At the PBEsol level, Ba2SrNa (Cmmm) (remark: doubtful: it relaxed to a cell whose proportions differ from the given one's by over 8%) shows an average DOS within approximately ±0.2 eV of the Fermi level of 1.411 states/eV per atom, a mean Fermi velocity ⟨vF⟩ of 2.136 10⁵ m/s, a directionally averaged bare plasma frequency of 2.442 eV, an intraband plasma energy for polarisation parallel to the basal plane of 2.598 eV, an intraband plasma frequency ωp (E ∥ c) of 2.093 eV and a bulk resistivity × MFP, directional mean of 25.67 10⁻¹⁶ Ω m².
According to TASK, α-Sn (Fd-3m) has an average DOS within approximately ±0.2 eV of the Fermi level of 0.012 states/eV per atom.
According to r²SCAN, GaAl5 (P-3m1) has an average DOS within approximately ±0.2 eV of the Fermi level of 0.365 states/eV per atom, a directionally averaged bare plasma frequency of 11.35 eV, an intraband plasma energy for polarisation parallel to the basal plane of 11.25 eV, an intraband plasma frequency ωp (E ∥ c) of 11.55 eV, a bulk resistivity × MFP, directional mean of 5.789 10⁻¹⁶ Ω m² and a ρ0λ within the basal plane of 5.856 10⁻¹⁶ Ω m².
At the r²SCAN level, RuAu3 (Pm-3m) (remark: doubtful) shows an average DOS within approximately ±0.2 eV of the Fermi level of 1.319 states/eV per atom.